{"compound": "Rh2NiSn", "space_group": "Fm-3m", "method": "DFT (PBEsol)", "DOS within ~0.2 eV of E_F [states/eV per atom]": 1.255, "mean magnitude of the group velocity on the Fermi surface [10⁵ m/s]": 1.871, "degree of spin polarisation around E_F [%]": -69.33, "highest spin moment of any atom [Bohr magnetons]": 0.604}
{"compound": "InAlN2", "space_group": "P3m1", "system": "+0.5% uniaxial strain along [0001]", "method": "GW (G0W0 from PBE)", "calculated E_gap [eV]": 1.74, "measured": "Al0.5In0.5N (alloy, wurtzite, P63mc): optical gap 2.56 eV (film, sputtered on sapphire, degenerate n-type 10^20-10^21 cm-3, Burstein-Moss shifted)"}